Simulation summary

Task: estimate the r2SCAN meta-GGA result for Cs2LiYF6 (space group Fm-3m).
Answer: electronic part of the relative permittivity at the r²SCAN level 2.34